Calculations on BiScTe in P4/nmm, tetragonal with PET-OMAD-S (machine-learned potential) yield a lowest optical phonon at the zone centre (negative if imaginary) of 33.46 cm⁻¹.